DFT results

Crystal	Case	Theory	Remark	ΔΔE_ads vs. clean surface (positive = weaker binding) [eV]
Ir(CH3C(O)CC(CH3)O)(acac)2 adsorbed on Ir(111) precovered with 15.5 Si per nm²	1.61 nm² cell, acac: acetylacetonate	optB88-vdW//rev-vdW-DF2	the same calculation in rev-vdW-DF2 missed its lab check on clean surfaces; an adsorbed state may be short-lived; it binds differently on the clean surface	0.17
atomic H adsorbed on Ru(0001) precovered with 1.9 acac per nm²	1.59 nm² cell, acac: acetylacetonate	r2SCAN+rVV10//rev-vdW-DF2	the same calculation in rev-vdW-DF2 missed its lab check on clean surfaces; the clean surface's cell may differ in width	0.06
O2 on Rh(111) with 6.0 preadsorbed Cl atoms per nm²	cell cross-section 1.01 nm^2	optB88-vdW//rev-vdW-DF2	the same calculation in rev-vdW-DF2 missed its lab check on clean surfaces; an adsorbed state may be short-lived	0.39
HCOOH adsorbed on Mo(110) precovered with 2.3 (Cp) per nm²	1.75 nm² cell	rev-vdW-DF2	this method missed its lab check on clean surfaces; the clean surface's cell may differ in width	0.08
Al(CH3)3/θ-CuAl2(001) (Al termination, Cl precoverage 5.5 nm⁻²)	cell cross-section 1.46 nm^2	r2SCAN+rVV10//rev-vdW-DF2	the same calculation in rev-vdW-DF2 missed its lab check on clean surfaces; the surface itself rearranges; the layer rearranges into a higher form than its reference, and a lower one may exist; it binds differently on the clean surface	0.15
MoOCl4 adsorbed on Si-terminated tetragonal MoSi2(112) precovered with 7.3 H per nm²	1.24 nm² cell	optB88-vdW//rev-vdW-DF2	the same calculation in rev-vdW-DF2 missed its lab check on clean surfaces; the layer rearranges into a higher form than its reference, and a lower one may exist; the surface itself rearranges; it may split as it lands	0.63
adsorbed atomic C on the Si termination of C54-TiSi2(111) with Si preadsorbed at 13.2 atoms nm⁻²	cell cross-section 1.36 nm^2	r2SCAN+rVV10//rev-vdW-DF2	the same calculation in rev-vdW-DF2 missed its lab check on clean surfaces; the surface itself rearranges; the search may have missed a lower arrangement of the layer	-0.24
Al(CH3)3 adsorbed on Al-terminated RuAl(100) precovered with 2.5 acac per nm²	1.61 nm² cell, acac: acetylacetonate	RPBE//rev-vdW-DF2	the same calculation in rev-vdW-DF2 missed its lab check on clean surfaces; the clean surface's cell may differ in width; it binds differently on the clean surface	0.72